Simulation summary

PbCaF4 [P4/mmm] by r2SCAN → computed band gap 4.84 eV
monoclinic Na2LaBiSe2S2 [P2/m, monoclinic] by PBEsol → directional harmonic mean hole mass ⟨1/m_h*⟩⁻¹ 0.487 mₑ, Hill shear modulus 22.68 GPa, Young's modulus (Voigt–Reuss–Hill average) 56.96 GPa, ω_max(Γ) of the simulation cell 227.3 cm⁻¹, enthalpy of mixing ΔH_mix from the P2/m end members Na2LaBiS4 and Na2LaBiSe4 20.63 meV/atom, polycrystalline Poisson's ratio ν (Hill average) 0.256
tetragonal lanthanum orthoantimonate [I41/a, tetragonal] by r2SCAN → stiffness matrix element C33 168.8 GPa, stiffness matrix element C44 37.48 GPa, polycrystalline Poisson's ratio ν (Hill average) 0.354, isotropic aggregate V_P 5.265 km s⁻¹, polycrystalline shear wave velocity 2.500 km s⁻¹, Debye temperature from elastic constants 344.7 K
orthorhombic K4Cu4SeS3 [Imm2, orthorhombic] by N12 → computed minimum direct band gap 0.605 eV
HfTeSe [C2/m], at 2 GPa by SCAN+rVV10 → near-Fermi-level density of states (DOS, window half-width ≈ 0.2 eV) 0.102 states/eV per atom
tetragonal SrMoS4 [I41/a, tetragonal] by PBEsol (remark: without LO-TO splitting) → highest Γ-point phonon frequency 489 cm⁻¹
monoclinic CuInTeS [Cc, monoclinic] by optB88-vdW (remark: doubtful: it includes the strain energy of another functional's geometry) → E_f -0.37 eV/atom
Sc2GaAlN4 [P4/mmm], -1.2% biaxial strain in the (001) plane by PBEsol → volume 10.0 Å³/atom
Cs2AuBr [R3m] by r2SCAN → min. optical phonon freq. at Γ (imag. as negative) 42.40 cm⁻¹
rhombohedral Al5P2As2N [R3m, rhombohedral] by r2SCAN (remark: without LO-TO splitting) → highest Γ-point phonon frequency 705 cm⁻¹
orthorhombic MgSiAsP [I212121, orthorhombic] by r²SCAN+rVV10 → directional harmonic mean hole mass ⟨1/m_h*⟩⁻¹ 0.314 mₑ
cubic Nb2TiMo [F-43m, cubic], at the lattice parameters of Nb2WMo by LDA → near-Fermi-level density of states (DOS, window half-width ≈ 0.2 eV) 1.414 states/eV per atom, average v_F 4.644 10⁵ m/s
monoclinic ordered MgTe0.25S0.75 [Cm, monoclinic] by RS-DDH → computed band gap 3.42 eV
cubic Hf3RuCN3 [Pm-3m, cubic] by HSE06 → near-Fermi-level density of states (DOS, window half-width ≈ 0.2 eV) 0.173 states/eV per atom
cubic MnRuPtAl [F-43m, cubic] by mBEEF → volume 13.6 Å³/atom
tetragonal Cs2TlVSe4 [I-42m, tetragonal], -2.25% axial strain along [110] at fixed cross-section by r²SCANh → computed minimum direct band gap 2.518 eV, elastic strain energy 1.292 meV/atom, applied uniaxial stress (σ > 0 for tension) -0.517 GPa
orthorhombic BeCdSeTe [Pmm2, orthorhombic], +1% strain applied along the [001] axis by r2SCAN → volume 25.5 Å³/atom
trigonal Hg5ZnS2Te4 [P3m1, trigonal] by r²SCAN+SOC → volume 30.8 Å³/atom
rhombohedral CdHgZn5S7 [R3m, rhombohedral] by r²SCAN+D4 → E_f -0.88 eV/atom
rhombohedral ScSnSbTe4 [R3m, rhombohedral] by SCAN+rVV10 → directional harmonic mean hole mass ⟨1/m_h*⟩⁻¹ 0.679 mₑ
monoclinic Ru2RhCo [P2/m, monoclinic] by optB86b-vdW → E_f 0.13 eV/atom
tetragonal AlNb2W3 [P4/mmm, tetragonal] by HSE06 → near-Fermi-level density of states (DOS, window half-width ≈ 0.2 eV) 0.530 states/eV per atom, Hill shear modulus 92.31 GPa, Young's modulus (Voigt–Reuss–Hill average) 244.8 GPa, stiffness matrix element C11 355.0 GPa, stiffness matrix element C12 187.0 GPa, stiffness matrix element C13 148.4 GPa
monoclinic Mg2Sc2MoWO8 [C2/m, monoclinic] by LC-ωPBE (remark: not the ground state) → computed band gap 7.61 eV
orthorhombic Mg2InRu3Ir3Sn3 [Imm2, orthorhombic] by r²SCAN+SOC → E_f -0.25 eV/atom
ScBrI2 [P21/m] by PET-OMat-S (machine-learned potential) (remark: doubtful: it relaxed to a cell whose proportions differ from the given one's by over 8%) → E_f -1.50 eV/atom
hexagonal VNbCSn [P-6m2, hexagonal] by PBEsol → computed band gap 0.00 eV
YBiSe2F2 [Pm] by DD-RSH-CAM → computed band gap 2.88 eV
monoclinic In4AlGaP2As4 [Cm, monoclinic], +1.5% equibiaxial strain in (001), other strain components zero by r2SCAN → computed minimum direct band gap 0.414 eV
CaLuNi2As2 [P-3m1] by PET-OMat-S (machine-learned potential) → volume 18.5 Å³/atom
trigonal NiIn2SnBi [P3m1, trigonal] by r2SCAN → near-Fermi-level density of states (DOS, window half-width ≈ 0.2 eV) 0.479 states/eV per atom
rhombohedral CaSrSeTe [R3m, rhombohedral] by HSE06 → computed band gap 2.46 eV
rhombohedral ordered Cd0.5Hg0.5S [R3m, rhombohedral] by MACE-MPA-0 (machine-learned potential) → min. optical phonon freq. at Γ (imag. as negative) 23.18 cm⁻¹